| formula | case | functional | remark | W 4f7/2 binding energy (referenced to the Fermi level, calibrated to one measured line) [eV] | ΔBE(W 4f7/2) vs. the substrate peak [eV] |
|---|---|---|---|---|---|
| pristine tungsten (110) substrate | surface W atom (bonded to 10 W, and to Si of the adsorbate; 0.1 Å above the adsorbate-free surface's top heavy atom) beside the adsorbed product of the step SiH3(NiPr2) → SiH3* + NiPr2*, θ = 0.88 nm⁻² | PBEsol ΔSCF on r2SCAN+rVV10 geometries | its lab check passed, but had no case like this; the product may have lower forms | 31.09 | -0.30 |